crystal & space group & functional & remark & result \\
\hline
Ca$_{2}$MgAu$_{3}$Ga$_{4}$ & No. 115 & r2SCAN meta-GGA & - & density of states at the Fermi level 0.45 per eV per atom \\
CsRbTl$_{2}$Cl$_{8}$ & No. 82 & r²SCAN + SOC & - & valence-band spin-splitting energy 1 meV; CB spin splitting 0.00 meV \\
C$_{23}$H$_{22}$BrN$_{3}$O$_{3}$ & No. 1 & r²SCAN+rVV10 & - & minimum H–N interatomic distance 1.01 Å; minimum C–H interatomic distance 1.08 Å; minimum C–O interatomic distance 1.21 Å; minimum C–N interatomic distance 1.32 Å; shortest C–C bond length 1.37 Å; shortest N–N bond length 1.37 Å \\
Sr$_{8}$Ru$_{3}$N$_{8}$ & No. 12 & r2SCAN meta-GGA & - & 4d-projected electron count per Ru site in the occupied bands 6.6; Ru 4d-band center vs. E$_{F}$ (occupied states) -3.81 eV; 2p-projected electron count per N site in the occupied bands 4.4; N 2p-band center vs. E$_{F}$ (occupied states) -3.86 eV \\
SrCu$_{2}$SbAs & No. 129 & r2SCAN meta-GGA & - & 4s-projected electron count per As site in the occupied bands 1.8; As 4s-band center vs. E$_{F}$ (occupied states) -11.04 eV; 4p-projected electron count per As site in the occupied bands 4.0; As 4p-band center vs. E$_{F}$ (occupied states) -3.43 eV \\
Ba3ZrIr2O9 & P63/mmc & r2SCAN meta-GGA & - & absorptive part of the interband relative permittivity at 0.5 eV 1.0; absorptive part of the interband relative permittivity at 0.75 eV 2.1; absorptive part of the interband relative permittivity at 1 eV 4.1; absorptive part of the interband relative permittivity at 1.25 eV 3.4; absorptive part of the interband relative permittivity at 1.5 eV 1.6; absorptive part of the interband relative permittivity at 2 eV 3.4 \\
Y$_{4}$Au$_{3}$Si & No. 25 & r2SCAN meta-GGA & metallic, and in good metals electrons carry most of the heat & Pugh's ratio B/G 3.10; longitudinal sound velocity 3.84 km/s; transverse speed of sound 1.83 km/s; Debye-averaged speed of sound 2.05 km/s; Θ$_{D}$ 213 K; κ$_{L}$,min 0.51 W/m·K \\
CsSb(PO$_{4}$)$_{2}$ & No. 147 & r2SCAN meta-GGA & - & shear elastic modulus 28.7 GPa; Young's modulus (Y) 66.8 GPa; transverse contraction ratio 0.16; mass density 3.91 g/cm³; hydrostatic bulk modulus 30.9 GPa; universal elastic anisotropy (A$_{U}$) 1.1 \\
Ba$_{3}$In$_{2}$Si$_{4}$ & No. 12 & r2SCAN meta-GGA & - & unscreened Drude plasma energy 1.71 eV; minimum unscreened plasma energy over polarizations 1.15 eV; energy of the lowest-lying plasmon 11.31 eV; solar absorptivity of the opaque material 54 %; luminous transmittance T$_{lum}$ for a 10 nm thin film 25 %; spectral width of the hyperbolic regime 0.00 eV \\
RbTlCaF$_{4}$ & No. 107 & r2SCAN meta-GGA & - & effective mass of holes in the a–b plane 1.3 m_e \\
MgWF$_{6}$ & No. 148 & r²SCAN+U & - & absolute difference between majority- and minority-spin VBM energies 3.78 eV; spin splitting between the conduction band edges 1.04 eV \\
Cr$_{2}$RhWO$_{8}$ & No. 65 & r²SCAN+U & - & Pugh's ratio B/G 2.14; longitudinal sound velocity 7.44 km/s; transverse speed of sound 3.99 km/s; Debye-averaged speed of sound 4.46 km/s; Θ$_{D}$ 608 K; κ$_{L}$,min 1.8 W/m·K \\
Sc$_{3}$CuZn$_{3}$ & No. 44 & r2SCAN meta-GGA & - & magnetisation μ$_{0M}$ 0.072 T; spin polarization at the Fermi level 20 % \\
HfTiTa2B4 & Pmm2 & r2SCAN meta-GGA & - & absorptive part of the interband relative permittivity at 3 eV 15; absorptive part of the interband relative permittivity at 5 eV 11 \\
PdSbO$_{4}$ & No. 65 & r2SCAN meta-GGA & - & avg. Bader vol. (Pd) 11.9 Å3; avg. Bader vol. (Sb) 9.7 Å3; avg. Bader vol. (O) 12.0 Å3 \\
La$_{4}$SnBiTe$_{2}$ & No. 10 & r²SCAN+rVV10 & - & stiffness matrix element C$_{11}$ 90.7 GPa; stiffness matrix element C$_{12}$ 28.0 GPa; stiffness matrix element C$_{13}$ 41.6 GPa; stiffness matrix element C$_{22}$ 94.8 GPa; stiffness matrix element C$_{23}$ 43.1 GPa; stiffness matrix element C$_{33}$ 80.0 GPa \\